Simulation summary

Q: What does r2SCAN meta-GGA give for S diffusion along the coincidence interface of Cu(111) with Ta-terminated trigonal Ta2N(0001) (matched at 13:9 surface cells, rotated by 13.9°, Ta2N strained by -1.2% and -1.2%) (remark: this method missed its lab check; an idealized interface)?
A: The ΔE_sub of S relative to the most stable S state there is 0.22 eV and the energy of the S_Cu–V_Cu pair relative to the most stable S state there is 0.00 eV.

Q: What does GGA-PBEsol give for sulfur interfacial diffusion at the coincidence-lattice interface of Ir(111) against Al-terminated Al₂O₃(0001) in its α phase (3:1 heterointerface supercell, azimuthal angle 30°, misfit strain of -1.1% and -1.1% accommodated in Al₂O₃) (remark: the same calculation in r2SCAN missed its lab check; an idealized interface; the cell's two interfaces act on each other across the thin layer)?
A: The ΔE_sub of S relative to the most stable S state there is 0.00 eV, the energy of the S_Ir–V_Ir pair relative to the most stable S state there is 0.30 eV and the energy of the S interstitial/interstitialcy relative to the lowest-energy S configuration there is 1.36 eV.